Simulation summary

When a Zr(Y) center in YFeSi (P4/nmm) (1 in 8) is calculated with r2SCAN, the a is 4.016 Å, the lattice parameter c is 6.437 Å, the mean dopant-site bond length (CN = 10) is 2.873 Å and the volumetric strain based on volume per atom is -1.399 %.
We ran r2SCAN on a (100) slab of ScRhCu2 (I4/mmm) (5.5 Å film) and found that its surface formation energy is 2.06 J/m².
We ran r2SCAN0 on Ru substituting for Cu in stannite Cu2CdGeSe4 (I-42m) (6.25% Ru) (remark: doubtful) and found that its calculated largest spacing between adjacent energy levels near the Fermi level is 0.707 eV. When undoped Cu2CdGeSe4 (stannite, I-42m) is measured, the band gap is 1.29 eV (300 K, indirect).
When a Bi substitutional on Al in Cr3Si-type Mo3Al (sublattice concentration 1/8) is calculated with r2SCAN, the a is 4.977 Å, the mean dopant-site bond length (CN = 12) is 2.857 Å and the volumetric strain based on volume per atom is 1.906 %.
We ran r2SCAN on a neutral Eu vacancy in LiEuPSe4 (Ama2) (28-atom cell, from the pure elements) and found that its defect formation energy is 5.23 eV.
When a (110) slab of Ti2CoPd (P4/mmm) (4.0 Å film) is calculated with r2SCAN (remark: doubtful), the mean nearest-neighbour distance is 2.455 Å, the slab thickness d between the centres of the outermost atoms is 2.067 Å and the shortest nearest-neighbor distance is 2.370 Å.
When a Ge(Ni) center in ilmenite nickel titanium oxide (1 in 8) is calculated with r2SCAN (remark: not the ground state), the a is 5.023 Å, the lattice parameter c is 13.72 Å, the mean dopant-site bond length (CN = 6) is 1.935 Å and the volumetric strain based on volume per atom is -0.091 %.
We ran HSE06 on a Cd(Zn) center in ZrCo2Zn (P4/mmm) (1 in 8) and found that its average DOS within approximately ±0.4 eV of the Fermi level is 0.183 states/eV per atom.
When a neutral Al(i) center in InGa5AlSb7 (Cm) (28-atom cell, from the pure elements) is calculated with r2SCAN (remark: doubtful), the defect formation energy is 2.42 eV.
When a (110) slab of V3Ag2 (I4/mmm) (6.4 Å film) is calculated with HSE06 (remark: doubtful: it includes the strain energy of another functional's geometry), the surface formation energy is 1.74 J/m².
When a (11-20) slab of ZrNbAlC (P-6m2) (4.8 Å film) is calculated with r2SCAN, the surface formation energy is 2.30 J/m².
When Nb2FeB2 (P4/mbm) is calculated with OFR2, the atomic volume is 11.2 Å^3/atom.
When a neutral V(N) center (site 3 of 8) in Zn3Al2Sn3N8 (Pm) (32-atom cell) is calculated with LDA, the average DOS within approximately ±0.4 eV of the Fermi level is 0.140 states/eV per atom.
We ran r2SCAN on ordered PdIn0.5Ga0.5 (P63/mmc) and found that its atomic volume is 17.1 Å^3/atom.
We ran MACE-MPA-0 (machine-learned potential) on a neutral Ge(Ni) center (next to 2 Ni, 2 Pd and 6 Si) in PdNi7Ge2Si6 (Pm) (32-atom cell, from the pure elements) and found that its defect formation energy is 2.53 eV.
When an Au(Ge) center in niobium digermanide (NbGe2) (P3212) (1 in 18) is calculated with PBEsol, the ΔE_sub is 0.88 eV.
We ran PBEsol+SOC on a F(O) center (next to 2 Cr, 1 Sc and 1 Zn) in ScZnCrO4 (Imma) (1 in 16) (remark: doubtful) and found that its total magnetization of the cell is 0.012 μB, its highest spin moment of any atom is 2.900 μB and its magnitude of the largest atomic orbital magnetic moment is 0.032 μB.
We ran r2SCAN on a neutral Co vacancy (site 1 of 5) in LaZrCo10 (Pmmm) (24-atom cell, from the pure elements) (remark: doubtful: it includes the strain energy of another functional's geometry) and found that its defect formation energy is 1.36 eV.
We ran PBEsol on a thin (110)-oriented layer of ScAuZnAl (about 9 Å thick, with Cd for the outermost Zn) and found that its vacuum work function is 4.22 eV.
When a thin (11-20)-oriented layer of TaTiSi2 (about 7 Å thick ({110} on the underlying cubic axes)) is calculated with PBEsol, the vacuum work function is 4.58 eV.
When Li2ZnGeO4 (Pmn21) is calculated with rigid-ion Morse (force field) (remark: without LO-TO splitting), the highest-frequency Γ mode without LO–TO splitting is 858 cm⁻¹.
We ran PBEsol on a (010) slab of Sr2PdO3 (Immm) (8.0 Å film) and found that its electron affinity χ is 3.28 eV.
When a neutral He interstitial in AuInSn (F-43m) (24-atom cell) is calculated with r2SCAN (remark: doubtful), the average DOS within approximately ±0.4 eV of the Fermi level is 0.284 states/eV per atom.
We ran PBEsol+DMFT on a (010) slab of NiAgIn2 (Imm2) (4.3 Å film) and found that its largest local d moment surviving at long times in the paramagnet is 0.094 μB, its max. d-shell μ_inst is 0.971 μB and its ratio of the quasiparticle effective mass to the band mass is 1.225.
When an I(Br) center in Cs2SnBr2Cl4 (I4/mmm) (1 in 8) is calculated with PET-OMat-S (machine-learned potential), the ΔE_sub is 0.60 eV.
We ran HSE06 on a H(O) center in pyrite iridium dioxide (6.25% H) and found that its average DOS within approximately ±0.4 eV of the Fermi level is 0.453 states/eV per atom.
We ran LDA on a Ge(Ga) center in Ta4ZnGaC2 (P-6m2) (1 in 4) and found that its average DOS within approximately ±0.4 eV of the Fermi level is 0.387 states/eV per atom.
We ran PBEsol+DMFT on a Ni(Pt) center in PtAg3 (Pm-3m) (1 in 8) and found that its largest local d moment surviving at long times in the paramagnet is 0.819 μB and its max. d-shell μ_inst is 1.023 μB.
We ran r2SCAN+rVV10 on a (11-20) slab of CaMg2AsSb (P3m1) (13.5 Å film) and found that its ionization potential is 4.55 eV.
We ran r2SCAN+rVV10 on a Pt(Rh) center (site 1 of 3) in Ru4Rh3Co5 (P3m1) (8.33% Pt) and found that its average DOS within approximately ±0.4 eV of the Fermi level is 1.024 states/eV per atom, its spin polarisation of the electronic states near the Fermi level is -9.99 %, its total magnetization of the cell is 41.4 μB and its highest spin moment of any atom is 2.081 μB.
When a neutral Ta(i) center in Ta2NbMoSe8 (Imm2) (24-atom cell) is calculated with r2SCAN (remark: doubtful: the cells may differ in a second way, such as a distortion that only some of them made, so their differences needn't come from the stated change), the average DOS within approximately ±0.4 eV of the Fermi level is 0.412 states/eV per atom.
We ran r2SCAN on a K(Sr) center in SrMgPdZn (R3m) (1 in 13) and found that its average DOS within approximately ±0.4 eV of the Fermi level is 0.468 states/eV per atom.